At the DFT (r2SCAN) level, an added N atom (bonded to 3 Pt at 1.96 to 1.98 Å and 1 Hf at 2.22 Å; 0.9 Å outside the electrode's outer plane) at interstitial N (0.9 Å outside the electrode's outer plane) in a stack of amorphous HfO2 between Pt(111) electrodes (remark: one small model of the interface; the stack has a lower, rebuilt form) shows a Bader charge of N (ground state) of -0.94 e.
At the DFT (r2SCAN) level, a Zn atom (bonded to 4 O; 3.63 Å from the defect) at an O vacancy (charge +2; the missing O was bonded to 2 Ga and 1 Zn; nearest metals Ga at 1.9 Å, Zn at 2.0 Å, Ga at 2.7 Å, Ga at 3.3 Å and Zn at 3.4 Å) in a-Ga-Zn-O (cation ratio Ga:Zn = 1:1) (remark: such values missed their lab check; a learned potential made the glass) shows a quadrupole coupling C_Q of ⁶⁷Zn of -21.3 MHz and a field-gradient asymmetry η of 0.82.
According to HSE06-D3//r2SCAN+rVV10, trisilylamine adsorbed on bare bixbyite Y2O3(111) (coverage 0.52 per nm², intact) (remark: not checked against measurements; at best metastable, as a reacted form is lower in r2SCAN+rVV10) has an adsorption energy (negative if bound) of -2.43 eV.
At the r2SCAN+rVV10//rev-vdW-DF2 level, the reaction cyclo[CH2CH2CH2CH2CHCH]* → cyclo[CH2CH2CH2CHCHCH]* + H* on Pt(111) (remark: the same calculation in rev-vdW-DF2 missed its lab check) shows an activation barrier from the adsorbed reactant of 0.50 eV and an energy of the transition state relative to the gas-phase reactant of -1.34 eV.
At the hybrid DFT (HSE06) level, oxygen-site nitrogen paired with oxygen-site fluorine (N_O–F_O) in HfZrO4 (Pc) (polar orthorhombic phase, Hf and Zr in alternate (001) planes, charge +1, spin 1/2, on the O site with 1 Hf and 2 Zr at a mean 2.11 Å and the O site with 2 Hf and 1 Zr at a mean 2.11 Å, about C1 symmetry, nucleus: O with 2 Hf at 2.04 to 2.17 Å and 1 Zr at 2.16 Å, 2.63 Å from the atom with the most spin) (remark: this charge is never the stable one) shows a net p spin on the atom (in its PAW sphere) of 0.040 electrons.
At the HSE06 on r2SCAN geometries level, a Ga atom (bonded to 5 O; 2.85 Å from the defect) at interstitial H (charge -1; as H on metal; nearest metals Ga at 1.6 Å, Ga at 2.8 Å, Ga at 2.9 Å, Ga at 3.0 Å and Ga at 3.2 Å) in Ga2O3 (amorphous) (remark: such values missed their lab check; a learned potential made the glass; usually not the lowest form at this charge) shows a quadrupole coupling C_Q of ⁷¹Ga of 15.1 MHz.
According to DD-PBE0 on HSE06 geometries, Ga on Al's site next to interstitial N in wurtzite AlN (P63mc) (charge +2, spin 1/2, about C1 symmetry, nucleus: Al with 4 N at 1.83 to 1.95 Å, 2.79 Å from the atom with the most spin) has a quadrupole coupling eQVzz/h of ²⁷Al of 18.3 MHz and a net spin on the atom (in its Voronoi cell) of 0.034 electrons.
At the PBE0-D3(BJ)/SMD//B3LYP-D4 with no outer waters and a literature proton hydration energy level, [Zr(H3SiO4)2(OH)2(H2O)3] = [Zr(H3SiO4)2(OH)3(H2O)]⁻ + H2O + H⁺ in water (ligand, in any protonation state: silicate) (remark: the same calculation in ωB97M-V/SMD missed its lab check; the method's mean absolute error on like measurements is 4.1 log units) shows a pKa at 25 °C of 5.1.